First-principles data

According to PBE, cubic ZrN in Fm3̄m (on the lattice of TiN) (remark: without LO-TO splitting) has an ω_max(Γ) of 712 1/cm.

At the PBE level, cubic Sc₃BTl in Pm3̄m shows a density of states within about 0.2 eV of the Fermi energy of 0.901 states/eV per atom, a VRH shear modulus G of 54.67 GPa, an isotropic Young's modulus in the Voigt–Reuss–Hill (VRH) scheme of 132.5 GPa, a c11 of 161.3 GPa, a c12 of 34.38 GPa and a c44 of 49.47 GPa.

At the r²SCAN level, hexagonal SnReSe₄ in P6̄m2 shows a density of states within about 0.2 eV of the Fermi energy of 0.440 states/eV per atom.

According to CHGNet 0.3.0 (machine-learned potential), trigonal CoZnOSe in P3m1 (remark: without LO-TO splitting) has an ω_max(Γ) of 342 1/cm.